At the r2SCAN+rVV10//rev-vdW-DF2 level, H₂O₂_ads → 2 OH_ads on Mo(110) (initial acac coverage 2.3 nm⁻²) (1.75 nm² cell, acac: acetylacetonate) (remark: the same calculation in rev-vdW-DF2 missed its lab check on clean surfaces' barriers; the layer rearranges into a lower form than its reference; the layer has a lower arrangement that the search missed; no saddle, as the path falls straight to the products; a reactant or product has no intact minimum) shows an energy of the proposed path's top above the separately adsorbed products of 5.18 eV.
At the optB88-vdW//rev-vdW-DF2 level, Si₂H₆(ads) → SiH₃SiH₂(ads) + H(ads) on Rh(111) with 1.3 nm⁻² of preadsorbed hexafluoroacetylacetonate (1.57 nm² cell, hfac: hexafluoroacetylacetonate) (remark: the same calculation in rev-vdW-DF2 missed its lab check on clean surfaces' barriers; no saddle was found on the path; further bonds break past the saddle) shows an energy of the proposed path's top above the separately adsorbed products of 2.76 eV and an energy of the proposed path's top relative to the gas-phase reactant of -0.30 eV.
At the rev-vdW-DF2 level, the surface reaction SiH₃CH₃_ad → SiH₂CH₃_ad + H_ad on Si-terminated Mo₃Si(110) in the presence of 17.7 coadsorbed Mo per nm² (A = 1.35 nm²) (remark: this method missed its lab check on clean surfaces' barriers; an adsorbed state may be short-lived; no saddle, as the path falls straight to the products; a reactant or product has no intact minimum; further bonds break past the saddle) shows an energy of the proposed path's top above the separately adsorbed products of 1.68 eV.
At the r2SCAN+rVV10//rev-vdW-DF2 level, Si₂H₆* ⟶ SiH₃SiH₂* + H* on a 17.7 nm⁻² Pt-precovered, Si-terminated PtSi(011) surface (b < a < c) (A = 1.58 nm²) (remark: the same calculation in rev-vdW-DF2 missed its lab check on clean surfaces' barriers; a pose with a barely broken bond is lower; an adsorbed state may be short-lived; no saddle, as the path falls straight to the products; a reactant or product has no intact minimum) shows an energy of the proposed path's top above the separately adsorbed products of 1.53 eV.
According to optB88-vdW//rev-vdW-DF2, the reaction SiI* + H* → HI* + Si* on Si-terminated NiSi2(111) precovered with 15.6 Si per nm² (A = 1.15 nm²) (remark: the same calculation in rev-vdW-DF2 missed its lab check on clean surfaces' barriers; an adsorbed state may be short-lived; the surface itself rearranges; no saddle, and the path may rise further) has an energy of the proposed path's top above the separately adsorbed products of 0.61 eV.